First-principles data

[PBEsol on HSE06 geometries] polar orthorhombic HfO2 (space group No. 29), Al–Sc complex (Al_Hf–Sc_Hf), charge -1, spin 1/2, about C1 symmetry, nucleus: Hf with 7 O at 2.03 to 2.29 Å, 2.29 Å from the atom with the most spin (remark: this charge is never the stable one; the electron may be partly the host's own; the isotropic part lacks core polarization): isotropic hyperfine coupling constant of ¹⁷⁷Hf = -7.37 MHz, dipolar ¹⁷⁷Hf hyperfine coupling constant T (A∥ = a_iso + 2T) = -0.18 MHz